DFT results

WC gives CoNiGeSi [Pmm2] (+1.6% uniaxial strain along [001]) a density of states within about 0.2 eV of the Fermi level of 0.522 states/eV per atom and a mean Fermi velocity of 3.126 10⁵ m/s.